Computed values

Within r2SCAN+rVV10, CsCaIBr₂ (space group I4/mcm) is found to have a VB1–VB2 splitting of 0.00 eV.
Within r2SCAN, Sr₂InRuO₆ (space group C2/m) is found to have an average net Bader charge per Sr atom of 1.63 e, an average net Bader charge per In atom of 1.99 e, an average net Bader charge per Ru atom of 2.14 e and an average net Bader charge per O atom of -1.23 e.
Within r2SCAN, Sr₃SeO₆ (space group P2₁/c) is found to have a r2SCAN band gap before spin-orbit correction of 3.49 eV.
C14H28N2O8 (space group P-1) was studied in r2SCAN+rVV10, where its number of 2p electrons per carbon atom in filled states equals 2.7, its DOS-weighted average of E − E_VBM over occupied C 2p states equals -4.86 eV, its number of 1s electrons per hydrogen atom in filled states equals 0.7, its DOS-weighted average of E − E_VBM over occupied H 1s states equals -5.16 eV, its number of 2p electrons per oxygen atom in filled states equals 4.7 and its DOS-weighted average of E − E_VBM over occupied O 2p states equals -2.91 eV.